{"compound": "Ti2AlN (titanium aluminum nitride)", "space_group": "P63/mmc, No. 194", "system": "vacancy-assisted In migration, on Al's site, paired with a vacancy of Al", "method": "optB86b-vdW on r²SCAN geometries", "remark": "not checked against measurements", "solute–vacancy binding enthalpy at 0 K (positive when the pair is bound) [eV]": 0.14}
{"compound": "TaN (tantalum nitride)", "space_group": "P-6m2, No. 187", "system": "vacancy-assisted Ir migration, on Ta's site, paired with a vacancy of Ta", "method": "optB86b-vdW on r²SCAN geometries", "remark": "not checked against measurements; may not be converged with the cell's size", "solute–vacancy binding enthalpy at 0 K (positive when the pair is bound) [eV]": 1.79}
{"compound": "VN (vanadium nitride)", "space_group": "P-6m2, No. 187", "system": "vacancy-assisted Cd migration, on N's site, paired with a vacancy of N", "method": "RPBE on r²SCAN geometries", "remark": "not checked against measurements; a structure wasn't relaxed in its final electronic state; the host rearranges differently round the pair and the lone vacancy", "solute–vacancy binding enthalpy at 0 K (positive when the pair is bound) [eV]": 1.04}
{"compound": "MoSi2", "space_group": "I4/mmm", "system": "Co migration by the vacancy mechanism, on Mo's site, paired with a vacancy of Mo", "method": "RPBE on r²SCAN geometries", "remark": "not checked against measurements; may not be converged with the cell's size", "solute–vacancy binding enthalpy at 0 K (positive when the pair is bound) [eV]": 0.17}
{"compound": "MoP (molybdenum phosphide)", "space_group": "P-6m2, No. 187", "system": "vacancy-assisted Cr migration, on Mo's site, paired with a vacancy of Mo", "method": "PBEsol on r²SCAN geometries", "remark": "not checked against measurements", "solute–vacancy binding enthalpy at 0 K (positive when the pair is bound) [eV]": 0.02}
{"compound": "ZrC (zirconium carbide)", "space_group": "Fm-3m, No. 225", "system": "vacancy-assisted Y migration, on Zr's site, paired with a vacancy of Zr", "method": "PBEsol on r²SCAN geometries", "remark": "not checked against measurements", "solute–vacancy binding enthalpy at 0 K (positive when the pair is bound) [eV]": 0.63}
{"compound": "RhAl", "space_group": "Pm-3m", "system": "Ti migration by the vacancy mechanism, on Al's site, paired with a vacancy of Al", "method": "PBEsol on r²SCAN geometries", "remark": "not checked against measurements", "solute–vacancy binding enthalpy at 0 K (positive when the pair is bound) [eV]": 0.09}
{"compound": "ZrB2", "space_group": "P6/mmm", "system": "Cd migration by the vacancy mechanism, on Zr's site, paired with a vacancy of Zr", "method": "RPBE on r²SCAN geometries", "remark": "not checked against measurements; may not be converged with the cell's size", "solute–vacancy binding enthalpy at 0 K (positive when the pair is bound) [eV]": -0.02}
{"compound": "IrAl", "space_group": "Pm-3m", "system": "Mo migration by the vacancy mechanism, on Ir's site, paired with a vacancy of Ir", "method": "RPBE on r²SCAN geometries", "remark": "not checked against measurements; may not be converged with the cell's size; a structure wasn't relaxed in its final electronic state", "solute–vacancy binding enthalpy at 0 K (positive when the pair is bound) [eV]": -0.32}
{"compound": "ScAl", "space_group": "Pm-3m", "system": "Pt migration by the vacancy mechanism, on Sc's site, paired with a vacancy of Sc", "method": "RPBE on r²SCAN geometries", "remark": "not checked against measurements; may not be converged with the cell's size", "solute–vacancy binding enthalpy at 0 K (positive when the pair is bound) [eV]": 0.14}
{"compound": "intermetallic NbAl3", "space_group": "I4/mmm, No. 139", "system": "vacancy-assisted Ag migration, on Al's site, paired with a vacancy of Al", "method": "r²SCAN", "remark": "not checked against measurements", "solute–vacancy binding enthalpy at 0 K (positive when the pair is bound) [eV]": -0.16}
{"compound": "TaC (tantalum carbide)", "space_group": "Fm-3m, No. 225", "system": "vacancy-assisted Bi migration, on Ta's site, paired with a vacancy of Ta", "method": "r²SCAN", "remark": "not checked against measurements", "solute–vacancy binding enthalpy at 0 K (positive when the pair is bound) [eV]": 0.12}
{"compound": "HfN (hafnium nitride)", "space_group": "Fm-3m, No. 225", "system": "vacancy-assisted Sb migration, on Hf's site, paired with a vacancy of Hf", "method": "PBEsol on r²SCAN geometries", "remark": "not checked against measurements", "solute–vacancy binding enthalpy at 0 K (positive when the pair is bound) [eV]": 0.08}
{"compound": "NbC (niobium carbide)", "space_group": "Fm-3m, No. 225", "system": "vacancy-assisted Rh migration, on Nb's site, paired with a vacancy of Nb", "method": "r²SCAN", "remark": "not checked against measurements", "solute–vacancy binding enthalpy at 0 K (positive when the pair is bound) [eV]": 0.26}
{"compound": "Mo2C", "space_group": "Pbcn", "system": "Mg migration by the vacancy mechanism, on Mo's site, paired with a vacancy of Mo, axes a < c < b", "method": "RPBE on r²SCAN geometries", "remark": "not checked against measurements", "solute–vacancy binding enthalpy at 0 K (positive when the pair is bound) [eV]": 0.22}
{"compound": "NiSi2 (nickel silicide)", "space_group": "Fm-3m, No. 225", "system": "vacancy-assisted Hf migration, on Ni's site, paired with a vacancy of Ni", "method": "r²SCAN", "remark": "not checked against measurements; the host rearranges differently round the pair and the lone vacancy; in the lowest pair an atom of Si has filled the Ni vacancy and left its own site empty", "solute–vacancy binding enthalpy at 0 K (positive when the pair is bound) [eV]": 1.62}
{"compound": "TiB2 (titanium boride)", "space_group": "P6/mmm, No. 191", "system": "vacancy-assisted La migration, on Ti's site, paired with a vacancy of Ti", "method": "RPBE on r²SCAN geometries", "remark": "not checked against measurements; may not be converged with the cell's size", "solute–vacancy binding enthalpy at 0 K (positive when the pair is bound) [eV]": 0.31}
{"compound": "Ti5Si3 (titanium silicide)", "space_group": "P63/mcm, No. 193", "system": "vacancy-assisted K migration, on Ti's site, paired with a vacancy of Ti", "method": "r²SCAN", "remark": "not checked against measurements", "solute–vacancy binding enthalpy at 0 K (positive when the pair is bound) [eV]": 0.54}